| Formula | Symmetry | Case | Functional | Remark | Result |
|---|---|---|---|---|---|
| Mg3HfTi2N6 | C2/m | - | SevenNet-l3i5 (machine-learned potential) | - | volume 10 Å³ per atom |
| barium calcium germanide BaCa$_{3}$Ge$_{2}$ | No. 26 | - | SevenNet-l3i5 (machine-learned potential) | - | lowest optical phonon at the zone centre (negative if imaginary) 50.11 cm⁻¹ |
| scandium zirconium nitride ScZr$_{4}$N$_{4}$ | No. 87 | (0 0 1) surface plane, 9.1 Å film | HSE06 | - | density of states within about 0.2 eV of the Fermi level 0.375 states/eV per atom |
| magnesium zinc tungsten oxide MgZnW$_{2}$O$_{8}$ | No. 3 | - | PBEsol | - | hole mass (harmonic mean over directions) 2.271 m_e; energy of mixing from ZnWO4 and MgWO4 in the P2/c structure -0.556 meV/atom |
| chromium manganese silicide CrMn$_{2}$Si | No. 225 | - | PBEsol | - | density of states within about 0.2 eV of the Fermi level 0.863 states/eV per atom; mean Fermi velocity 2.244 10⁵ m/s |
| intermetallic SrMgRh$_{4}$ | No. 216 | neutral V$_{\mathrm{Sr}}$, 24-atom cell | r²SCAN | - | mean outward shift of the defect site's first shell of neighbours -0.196 Å; largest shift of a host atom 0.384 Å |
| Cr3Si-type Mo$_{3}$Pt | - | Ga$_{\mathrm{Pt}}$, 1 in 8 | r2SCAN+SOC | - | substitution energy -0.3 eV |
| lanthanum copper oxide LaCuO$_{3}$ | No. 40 | (0 1 0) surface plane, 12.7 Å film | HSE06 | - | theoretical band gap 2.0 eV |
| cesium tin antimonide CsSnSb | No. 12 | neutral V$_{\mathrm{Sn}}$, 36-atom cell, from the pure elements | BEEF-vdW | doubtful: it includes the strain energy of another functional's geometry | formation energy 0.8 eV |
| ZrSHBr | - | isolated sheet | optB86b-vdW | doubtful | electron affinity 4.7 eV |
| AgIn5 | P4/mmm | (110) surface, 4.6 Å film | rMS-RPBEl | doubtful: it includes the strain energy of another functional's geometry | surface energy 0.5 J/m² |
| intermetallic BaNiGa$_{2}$ | No. 63 | (0 0 1) surface plane, 14.1 Å film | r²SCAN | - | surface energy 0.9 J/m² |
| intermetallic NiCuAl$_{2}$ | No. 123 | (1 1 0) surface plane, 8.2 Å film | r²SCAN | - | mean distance to the nearest neighbour 2.461 Å; distance between the film's outermost nuclei 6.305 Å; shortest distance between two atoms 2.383 Å |
| LuHOSe | No. 11 | - | HSE06 | - | volume 16 Å³ per atom |
| SrCaGe | P-62m | (10-10) surface, 13.9 Å film | PET-MAD-S 1.6 (machine-learned potential) | - | surface energy 0.7 J/m² |
| intermetallic Mg$_{2}$Ga | No. 155 | (10$\bar{1}$0) surface plane, 7.7 Å film | HSE12 | - | theoretical band gap 0.0 eV |